r2SCAN ΔSCF run on amorphous mixed oxide of indium, gallium and zinc in the atomic proportions 2:3:1, In atom (neighbours O at 2.18, 2.21, 2.23, 2.29 and 2.43 Å; H at 1.72 Å; nearest metal Ga at 3.04 Å; 1.72 Å from the defect) at interstitial H (charge -1; as H on metal; nearest metals In at 1.7 Å, In at 3.0 Å, Ga at 3.1 Å, Ga at 3.3 Å and Ga at 3.6 Å) (remark: not checked against measurements; a learned potential made the glass; usually not the lowest form at this charge; without the cell's charged background, about 0.2 eV higher per unit of positive charge) finished: ΔEB(In 3d) with respect to the pristine-film In average = -0.21 eV
B2GP-PLYP-D3(BJ)//ωB97X-D3(BJ) run on gas-phase dissociative electron attachment e⁻ + MgCp(SiMe3) → MgCp + SiMe3⁻ (remark: not checked against measurements) finished: thermodynamic energy threshold E_thr at 0 K = 1.67 eV
rev-vdW-DF2 run on Me-amd adsorbed on Ru(10-15) precovered with 3.0 O per nm², 1.35 nm² cell, Me-amd: N,N'-dimethylacetamidinate (remark: this method missed its lab check on clean surfaces) finished: ΔEf (vs. CH4(g), NH3(g), H2(g)) = 2.29 eV, adsorption energy penalty vs. the clean surface (positive = weaker binding) = 0.37 eV
DFT (r2SCAN) run on a-Ga-Zn-O (cation ratio Ga:Zn = 1:1), O atom (bonded to 2 Ga and 1 Zn at 1.82 to 2.03 Å), quenched sample no. 7, free of defects (remark: such values missed their lab check; a learned potential made the glass) finished: C_Q(¹⁷O) = 5.77 MHz, η (EFG) = 0.41
rev-vdW-DF2 run on free-standing 2H-WS2 monolayer with Mg at the S site finished: q at EF = E_VBM + Eg/2 = 0.00 e
BEEF-vdW on rev-vdW-DF2 geometries run on pristine Ni(111), ordered monolayer of the amine C6H7N (R-NH2 → RNH2*, R = phenyl), molecules packed at 4.81 per nm², 2 to a cell (remark: this kind of calculation missed its lab check; such changes were mostly too negative) finished: change in work function after coating (Δφ) = -2.60 eV
HSE06 on r2SCAN+rVV10 geometries run on zinc blende Al0.75Sc0.25N with C on 2.08% of the anion sites and O on 2.08% of the anion sites, stress-free, one quasi-random Al36Sc12CN46O cell (remark: not checked against measurements) finished: valence band offset relative to the wurtzite phase (anion-aligned) = -0.16 eV, E_CBM − E_CBM(wurtzite), aligned at the anions = -0.78 eV
RPBE//rev-vdW-DF2 run on RhF6 adsorbed on the Si-terminated (011) surface of MnP-type RhSi (axes b < a < c) with 7.6 I per nm² adsorbed beforehand, slab cell with a surface area of 1.58 nm² (remark: the same calculation in rev-vdW-DF2 missed its lab check on clean surfaces; the layer rearranges into a higher form than its reference, and a lower one may exist; it may split as it lands) finished: adsorption energy penalty vs. the clean surface (positive = weaker binding) = 2.93 eV
rev-vdW-DF2//r2SCAN+rVV10 run on bixbyite-structure In2O3(111) surface hydroxylated with 3.4 bridge-bonded OH per nm², reaction O-H* + O-In(acac)2* → (O)2In(acac)* + Hacac (later ligand exchange; following O-H* + In(acac)3 → O-In(acac)2* + Hacac; the grafted In is bonded to one O and one OH of the surface), in-plane supercell area 1.78 nm² (remark: not checked against measurements; may be largely strain) finished: reaction energy to the separated products = 2.17 eV, reaction energy to the adsorbed products, before desorption = 1.41 eV, desorption energy E_des (gaseous product) = 0.77 eV
rev-vdW-DF2 on r2SCAN+rVV10 geometries run on amorphous Si40C44H60 (SiC:H, [H] = 42 at.%), reaction Si-CH3 + H2S → Si-SH + CH4 of one molecule with one Si-CH3 bond, one representative site: d(Si–C) = 1.88 Å, attacked Si neighbors 4 C, leaving C neighbors 3 H + 1 Si, ∠Si–C–X = 106°, 108°, 120° from this bond (remark: not checked against measurements; the glass is a bond-switching model) finished: insertion energy of the intact molecule from the gas phase to a site beside the bond in the empty glass = 0.51 eV
optB86b-vdW run on a stack of MoSe2, WSe2 and WSe2 (bottom to top) in AbA BcB CbC stacking, sites lettered from the bottom, anions in capitals, strained to a common lattice (remark: not checked against measurements; sensitive to the choice of valence shells) finished: binding energy per pair of adjacent layers = 25.05 meV/Å^2
binary-encounter-Bethe (BEB) theory on G0W0 levels//ωB97X-D3(BJ) run on gaseous RuF2Cl2, name: dichlorodifluororuthenium (remark: not checked against measurements; a ground state's spin is unsure) finished: electron-impact total ionization cross section (TICS) at 100 eV = 13.6 Å², electron-impact total ionization cross section (TICS) at 200 eV = 11.4 Å², electron-impact total ionization cross section (TICS) at 500 eV = 7.03 Å², electron-impact total ionization cross section (TICS) at 1000 eV = 4.35 Å²
r2SCAN+rVV10 run on amorphous HfO2 with 6.7 OH per nm², band of the Hf-O stretch of O bonded to two Hf (mixed with the Hf-O stretch of OH bonded to two Hf; one mode per cell) at the reacting site before the step O-H* + O-HfCl3* → (O)2HfCl2* + HCl (earlier: HfCl4 binds at O-H and loses Cl as HCl), 1.2 nm² cell (remark: one small patch, and a learned potential made the glass; less sure, as it couples to atoms that were held) finished: band composition (share of the assigned motion) = 33 %
HISS run on α-quartz silica, carbon–germanium complex (C_Si–Ge_Si), overall spin moment 1 μB when the defect charge is +1, 0 μB when it is 0 (remark: such values missed their lab check) finished: lattice relaxation energy in charge state 0, starting from the relaxed structure of charge state +1 = 3.13 eV
DFT (r2SCAN) run on amorphous In-Ga-Zn oxide (In:Ga:Zn = 1:1:2), O atom (bonded to 1 Ga and 2 Zn at 1.82 to 1.97 Å), defect-free, quenched sample 8 (remark: such values missed their lab check; a learned potential made the glass; the sign means little, as η is near 1) finished: C_Q(¹⁷O) = 4.42 MHz, η (EFG) = 0.98
DFT (r2SCAN) run on 4H-SiC in P63mc, B on Si's site next to Mg on Si's site, 4H polytype, charge -2, C1 symmetry, local vibrational mode: the 2nd highest of 3, in a phonon gap (remark: its lab check passed, but had no case like this) finished: harmonic frequency ω = 667 cm-1, harmonic local-mode frequency with boron-10 substituted for the defect's boron-11 atom = 672 cm-1